We ran HSE06 on SrCd11Zn4Se16 [I-42m] and found that its computed band gap is 1.77 eV.
When ordered In0.875Al0.125Sb [#216] is calculated with HSE06, the computed band gap is 0.59 eV.
When Hf3N2 [#12] is calculated with r2SCAN, the computed band gap is 0.00 eV.
We ran r2SCAN+D4 on LiZr3Te6 [#164] and found that its computed band gap is 0.00 eV.
When Rb2As3 [#69] is calculated with r2SCAN+rVV10, the computed band gap is 0.62 eV.
When ZrMoN [P4/nmm] is calculated with LDA, the computed band gap is 0.00 eV.
We ran r2SCAN on Sc3Sn [#194] and found that its computed band gap is 0.00 eV.
When In2Ta2NbSe6 [#155] is calculated with r2SCAN+rVV10, the computed band gap is 0.00 eV.
We ran r2SCAN on MgP2 [#14] and found that its computed band gap is 1.00 eV.
We ran r2SCAN on Ti8NiCu3 [P4/mmm] and found that its computed band gap is 0.00 eV.
When Ca7Mg24BeO32 [#8] is calculated with r2SCAN0, the computed band gap is 7.26 eV.
We ran r2SCAN on ScPd5Ge [#123] and found that its computed band gap is 0.00 eV.
We ran HSE06 on Sr2CuFeO3S [P4/nmm] and found that its computed band gap is 2.45 eV.
We ran HSE06 on BaAg2SiTe4 [I222] and found that its computed band gap is 0.38 eV.
When ordered MgSe0.75S0.25 [#160] is calculated with HSE06, the computed band gap is 3.71 eV.
We ran HSE06 on ordered Hf0.5Ti0.5O2 [#18] and found that its computed band gap is 4.34 eV. When Hf0.5Ti0.5O2 (orthorhombic, Pbcn) is measured, the optical gap is 3.42 eV (film, as deposited, indirect allowed transition, XPS Hf:Ti 0.48:0.52, optical absorption).